Computed values

NbAuAl (P-6m2) by r2SCAN meta-GGA → computed band gap with spin-orbit coupling 0.00 eV